BH3* dissociation to BH2* + H* on Br/Mo(321) with 7.2 Br atoms/nm², A = 1.11 nm²; RPBE//rev-vdW-DF2; activation barrier from the adsorbed reactant: 0.05 eV; reverse activation barrier from the separately adsorbed products: 0.56 eV; energy of the transition state less that on the clean surface, both relative to the gas: 0.62 eV
CH2CCH(ads) → CH2C(ads) + CH(ads) on Mo/Si-terminated t-MoSi2(110); RPBE//rev-vdW-DF2; activation barrier from the adsorbed reactant: 1.23 eV
Al(C2H5)2Cl* dissociating to Al(C2H5)2* + Cl* on Al/Cu-terminated θ-CuAl2(101); r²SCAN+rVV10//rev-vdW-DF2 (remark: the same calculation in rev-vdW-DF2 missed its lab check; the top lies below the separated reactants or products); activation barrier from the adsorbed reactant: 0.09 eV; energy of the transition state relative to the gas-phase reactant: -1.58 eV
HCHO(ads) → CH2(ads) + O(ads) on Ru(0001) with 0.6 nm⁻² of preadsorbed para-cymene, 1.59 nm² cell, cymene: p-cymene; r²SCAN+rVV10//rev-vdW-DF2 (remark: the same calculation in rev-vdW-DF2 missed its lab check on clean surfaces' barriers); activation barrier from the adsorbed reactant: 1.01 eV; reverse activation barrier from the separately adsorbed products: 2.29 eV
H-transfer step from adsorbed CH2CH(CH2)O to the Ir(100) surface, CH2CH(CH2)O* → CH2CH(CH)O* + H*; optB88-vdW//rev-vdW-DF2 (remark: the same calculation in rev-vdW-DF2 missed its lab check); activation barrier from the adsorbed reactant: 0.69 eV
the reaction AlH(dmap)* → AlH* + dmap* on Al/Cu-terminated η2-CuAl(001) (axes b < c < a), dmap: 1-dimethylamino-2-propoxide; optB88-vdW//rev-vdW-DF2 (remark: the same calculation in rev-vdW-DF2 missed its lab check); activation barrier from the adsorbed reactant: 1.16 eV
Si2Cl6(ad) → 2 SiCl3(ad) on Si-terminated NiSi2(111), precovered with 15.6 Si per nm², A = 1.15 nm²; r²SCAN+rVV10//rev-vdW-DF2 (remark: the same calculation in rev-vdW-DF2 missed its lab check on clean surfaces' barriers; a lower path, on which other bonds change too, may exist; only an estimate, as no saddle converged; further bonds break past the saddle); activation barrier from the adsorbed reactant: 2.73 eV; energy of the transition state relative to the gas-phase reactant: 2.27 eV
reaction Si2Cl6* → 2 SiCl3* on Ni/Si-terminated NiSi(111) precovered with 1.9 acac per nm², 1.54 nm² cell, acac: acetylacetonate; RPBE//rev-vdW-DF2 (remark: DFT didn't follow the whole path; further bonds break past the saddle; the reactant is unbound in this method, so this means little); activation barrier from the adsorbed reactant: 2.77 eV
reaction Zr(MeCp)2(CH3)* → Zr(MeCp)2* + CH3* on Si-terminated ZrSi2(021) (axes c < a < b); r²SCAN+rVV10//rev-vdW-DF2 (remark: the same calculation in rev-vdW-DF2 missed its lab check; the barrier may be too low, as DFT didn't follow the whole path); activation barrier from the adsorbed reactant: 0.57 eV
reaction Ru(acac)2(CO)2* → Ru(acac)(CO)2* + acac* on Al/Ru-terminated RuAl(110), acac: acetylacetonate; RPBE//rev-vdW-DF2 (remark: DFT didn't follow the whole path; the reactant is unbound in this method, so this means little); activation barrier from the adsorbed reactant: 0.59 eV
reaction Rh(CH2CHCH2)(CO)2* → Rh(CH2CHCH2)(CO)* + CO* on Si-terminated MnP-type RhSi(011) (axes b < a < c) precovered with 7.6 I per nm², A = 1.58 nm²; RPBE//rev-vdW-DF2 (remark: an adsorbed state may be short-lived; the reactant is unbound in this method, so this means little); activation barrier from the adsorbed reactant: 1.17 eV
*CH3CH2CH3 → *CH3CH2CH2 + *H on Mo5Si3(110) (Si-terminated); r²SCAN+rVV10//rev-vdW-DF2 (remark: the same calculation in rev-vdW-DF2 missed its lab check); activation barrier from the adsorbed reactant: 1.02 eV; energy of the transition state relative to the gas-phase reactant: 0.67 eV